First-principles data

| formula | system | functional | remark | IAO partial charge on In in the ground state [e] |
|---|---|---|---|---|
| a-HfO2 on a-In3GaZn2O8 | In atom (bonded to 1 H at 1.83 Å and 4 O at 2.02 to 2.19 Å; bonded to the added H; 1.3 Å into the amorphous In3GaZn2O8 from the interface) at an O vacancy with added 2 H (charge +2; 1.3 Å into the amorphous In3GaZn2O8 from the interface) in a stack | HSE | one small model of the interface | 1.10 |
| a-SiO2 on a-InGaZnO4 | In atom (bonded to 4 O at 2.02 to 2.19 Å and 1 N at 2.28 Å; bonded to the added N; 0.1 Å into the amorphous InGaZnO4 from the interface) at an O vacancy with added N (charge +1; 0.3 Å into the amorphous InGaZnO4 from the interface) in a stack | HSE | one small model of the interface; includes a wider rearrangement of the stack | 1.21 |